F on O's site next to a vacancy of O in α-quartz SiO2 (space group P3221) (charge 0, C1 symmetry, local vibrational mode: the only one, mainly a stretch of Si-F, in a phonon gap) was studied in DFT (r2SCAN) (remark: its lab check passed, but had no case like this; may lie within the host's longitudinal optical band), where its harmonic frequency equals 911 1/cm and its harmonic wavenumber for ²⁸Si → ³⁰Si substitution at a site 1.59 Å from the F atom of the defect equals 898 1/cm.
Within r2SCAN+rVV10, the band of the bend of SiH bonded to three C (8 modes per cell) at the reacting site after the step Si-H* + HfCl4 → Si-HfCl3* + HCl on H/4H-SiC(0001) (1 ML, Si on-top sites) (cell area 1.0 nm²) (remark: the product may have lower forms; less sure, as it couples to atoms that were held) is found to have an intensity-weighted mean harmonic frequency of 787 1/cm and a harmonic frequency with H replaced by D of 592 1/cm.